{"compound": "Na-In compound NaIn", "space_group": "Fd-3m, #227", "system": "+2.4% biaxial strain in the (001) plane, other dimensions held", "method": "DFT-PBEsol", "lowest zone-center optical phonon frequency (negative if imaginary) [1/cm]": 88.95, "phonon contribution to the basal-plane electrical resistivity at 300 K [uOhm cm]": 30.59, "e-ph resistivity at 300 K (I ∥ c) [uOhm cm]": 33.71, "electron-phonon coupling strength λ": 0.381, "electron mean free path λ (300 K) [nm]": 9.558}
{"compound": "AgCuAl", "space_group": "P3m1", "method": "DFT-PBEsol", "lowest zone-center optical phonon frequency (negative if imaginary) [1/cm]": 84.37, "phonon contribution to the basal-plane electrical resistivity at 300 K [uOhm cm]": 7.119, "e-ph resistivity at 300 K (I ∥ c) [uOhm cm]": 6.026, "electron-phonon coupling strength λ": 0.335, "electron mean free path λ (300 K) [nm]": 14.47}
{"compound": "TaRuGe (tantalum ruthenium germanide)", "space_group": "P4/nmm, #129", "method": "DFT-r2SCAN", "lowest zone-center optical phonon frequency (negative if imaginary) [1/cm]": 95.87}
{"compound": "antifluorite Rb2S", "space_group": "Fm-3m", "system": "at 6 GPa", "method": "DFT (LDA)", "lowest zone-center optical phonon frequency (negative if imaginary) [1/cm]": 111.9, "relative permittivity εr (electronic contribution, averaged over directions)": 3.628, "directionally averaged long-wavelength refractive index": 1.905, "linear birefringence (e-ray index minus o-ray index)": 0.000}